First-principles data

With r2SCAN+U, we obtain for In2Fe4NaSbO12 (Pmna, No. 53) a gain of a spin spiral over the lowest collinear order of 12.6 meV per magnetic atom, a period of the spin spiral of 23 Å, an angle from collinear of the spiral's nearest spins that turn of 63 ° and a twist of the spin spiral of 159 ° per nm.
With r2SCAN, we obtain for GaCo2Mg (Fm-3m, No. 225) a gain of a spin spiral over the lowest collinear order of 0.0 meV per magnetic atom, a twist of the spin spiral of 0 ° per nm and an angle from collinear of the spiral's nearest spins that turn of 0.00 °.
With r2SCAN, we obtain for Sc2Co3Si5 (C2/c) a gain of a spin spiral over the lowest collinear order of 0.0 meV per magnetic atom, an angle from collinear of the spiral's nearest spins that turn of 0.00 ° and a twist of the spin spiral of 0 ° per nm.
With r2SCAN, we obtain for Sn4GaMn3Zr3 (P6_3/mmc, No. 194) a gain of a spin spiral over the lowest collinear order of 0.0 meV per magnetic atom, a twist of the spin spiral of 0 ° per nm and an angle from collinear of the spiral's nearest spins that turn of 0.00 °.
Calculations on ScZrMn2Si2 (P21/c) with r2SCAN yield a gain of a spin spiral over the lowest collinear order of 0.0 meV per magnetic atom, a twist of the spin spiral of 0 ° per nm and an angle from collinear of the spiral's nearest spins that turn of 0.00 °.
Calculations on ScCu3O6 (Cmmm, No. 65) with r2SCAN+U yield a gain of a spin spiral over the lowest collinear order of 0.0 meV per magnetic atom, a share of a twist's cost that competing couplings take away of 85 %, an angle from collinear of the spiral's nearest spins that turn of 0.00 ° and a twist of the spin spiral of 0 ° per nm.
With r2SCAN, we obtain for rock-salt MnO (Fm-3m, No. 225) a gain of a spin spiral over the lowest collinear order of 0.0 meV per magnetic atom, a twist of the spin spiral of 0 ° per nm, an angle from collinear of the spiral's nearest spins that turn of 0.00 ° and a share of a twist's cost that competing couplings take away of 25 %.
Calculations on Mn6TeO12 (R-3, No. 148) with r2SCAN yield a gain of a spin spiral over the lowest collinear order of 0.0 meV per magnetic atom, a twist of the spin spiral of 0 ° per nm and an angle from collinear of the spiral's nearest spins that turn of 0.00 °.